Calculated properties

Task: estimate the r2SCAN+rVV10 result for the reaction Si-C + H2 → Si-H + H-C of one molecule with one Si-C bond in hydrogenated a-SiCN containing 21 atom % H (Si<sub>46</sub>N<sub>32</sub>C<sub>26</sub>H<sub>28</sub> supercell) (for one representative 1.9 Å Si–C bond, attacked Si coordinated by 3 N and 1 C, leaving C by 1 H and 3 Si, at 87°, 123° and 136° to the breaking bond) (remark: the glass is a bond-switching model; other bonds change too; this glass's gap and easiest reactions may be those of defects).
Answer: ZPE of the transition state minus that of the free gas and the empty glass 0.13 eV

Task: estimate the RPBE//rev-vdW-DF2 result for the reaction SiH3SiH2* → SiH3* + SiH2* on Ru/Si-terminated CsCl-type RuSi(110) precovered with 8.2 Si per nm² (0.97 nm² cell) (remark: a pose with a barely broken bond is lower; an adsorbed state may be short-lived).
Answer: reverse activation barrier from the separately adsorbed products 1.43 eV

Task: estimate the transition-state theory on r2SCAN+rVV10 result for one W adatom on W(110) with substitutional Au at x = 0.25 in the first atomic layer (remark: not checked against measurements; the added element's arrangement is assumed).
Answer: single-path hopping rate in the most favorable direction at 25 °C 8.7e-18 s⁻¹, single-path hopping rate in the most favorable direction at 100 °C 7.3e-12 s⁻¹, single-path hopping rate in the most favorable direction at 250 °C 4.1e-05 s⁻¹ and single-path hopping rate in the most favorable direction at 400 °C 0.22 s⁻¹

Q: What does G0W0@ωB97X-D3(BJ)//ωB97X-D3(BJ) give for gaseous WOF4(OMe2) (name: (dimethyl ether)tetrafluorooxotungsten) (remark: not checked against measurements)?
A: The IE of occupied level 1, numbered from the top with degenerate levels merged is 11.9 eV, the IE of occupied level 2, numbered from the top with degenerate levels merged is 13.3 eV, the IE of occupied level 3, numbered from the top with degenerate levels merged is 13.4 eV, the IE of occupied level 4, numbered from the top with degenerate levels merged is 14.3 eV, the IE of occupied level 5, numbered from the top with degenerate levels merged is 14.6 eV and the IE of occupied level 6, numbered from the top with degenerate levels merged is 14.6 eV.

Q: What does HSE06 hybrid DFT give for C on N's site next to Si on N's site in beta-Si3N4 (space group P63/m) (charge -1, spin 1/2, on the N site with 3 Si at a mean 1.73 Å and the N site with 3 Si at a mean 1.73 Å, about C1 symmetry, nucleus: N with 3 Si at 1.71 to 1.75 Å, 1.75 Å from the atom with the most spin) (remark: this charge is never the stable one)?
A: The ¹⁴N Fermi contact hyperfine constant is 44.7 MHz, the axial part b of the ¹⁴N hyperfine interaction (A∥ = a<sub>iso</sub> + 2b) is 2.03 MHz, the C<sub>Q</sub>(¹⁴N) is -2.03 MHz, the quadrupole asymmetry parameter is 0.28, the net spin within the atom's Voronoi cell is 0.055 electrons and the s-projected spin magnetization within the atom's PAW sphere is 0.014 electrons.

Q: What does r2SCAN meta-GGA give for C at the Ru(0001)/TiN(001) coincidence interface (optimal segregation site, A = 1.01 nm² per solute, coincidence lattice of 16:11 surface meshes, azimuthal rotation 4.3°, TiN strained by 3.1% and -0.2%) (remark: an idealized interface, with no sites tried inside the TiN)?
A: The shortest C-N distance from the solute is 1.36 angstrom and the Bader charge of the carbon solute is -0.13 e.

Task: estimate the HSE06 on r2SCAN geometries result for an O atom (bonded to 4 Zn; 1.92 Å from the defect) at interstitial H (charge +1; as a hydroxyl; nearest metals Zn at 2.3 Å, Zn at 2.3 Å, Zn at 2.5 Å, Zn at 2.6 Å and Zn at 2.6 Å) in a-Ga-Zn-O (cation ratio Ga:Zn = 1:5) (remark: such values missed their lab check; a learned potential made the glass).
Answer: ¹⁷O quadrupole coupling constant (C_Q) -2.29 MHz

Q: What does DD-PBE0 on HSE06 geometries give for La on Hf's site in monoclinic HfO2 (space group P21/c) (charge +2, spin 3/2, about C1 symmetry, nucleus: O with 3 Hf at 2.09 to 2.24 Å and 1 O at 2.31 Å, 8.01 Å from the atom with the most spin) (remark: a lower, rearranged state exists)?
A: The isotropic hyperfine parameter a for ¹⁷O is -16.9 MHz, the uniaxial hyperfine constant b of the oxygen-17 nucleus (A∥ = a + 2b) is -22.0 MHz, the ¹⁷O quadrupole coupling constant is -6.73 MHz and the net spin within the atom's Voronoi cell is 0.413 electrons.

Task: estimate the r2SCAN+rVV10 result for a loss peak (mostly the Ge-H stretch of GeH bonded to three Si) in the infrared difference spectrum (after less before, reacting groups only, field normal to the surface, 20 cm-1 line width) of the step O-H* + SiMe3(NMe2) → O-SiMe3* + HNMe2 on Si0.5Ge0.5(100), with OH on each dimer's Si and H on its Ge, on alternate sides of the row (1.2 nm² cell) (remark: not checked against measurements; one random arrangement of the alloy; the product may have lower forms).
Answer: IR intensity loss per cell (equivalent single line of the same peak height) 63 km/mol

Task: estimate the r2SCAN on HSE06 geometries result for Tc on Ga's site in InGaZnO4 (space group P2/m) (Ga and Zn ordered in rows, charge +1, spin 3/2, about Cs symmetry, nucleus: Tc with 5 O at 1.89 to 2.09 Å, part of the defect and with the most spin).
Answer: net spin within the atom's Voronoi cell 2.262 electrons

Task: estimate the ωB97X-D3(BJ) result for the protolytic elimination of H<sub>2</sub> from SiHFI<sub>2</sub> + HF to form SiF<sub>2</sub>I<sub>2</sub> in the gas phase.
Answer: entropy of activation at 298 K and 1 bar (singlet pathway, from separated reactants) -145.6 J/(mol K) and change in zero-point energy on going from the free reactants to the singlet transition state -1.7 kJ mol⁻¹

Task: estimate the optB86b-vdW on r2SCAN geometries result for Zn impurity in titanium disilicide (space group #63) (chemical potentials bounded by the elemental phases or spontaneous vacancy formation, competing compounds not considered) (remark: not checked against measurements).
Answer: activation energy for interstitial diffusion at equilibrium under Ti-rich conditions, referenced to the most stable site 5.85 eV and activation energy for interstitial diffusion at equilibrium under Si-rich conditions, referenced to the most stable site 5.00 eV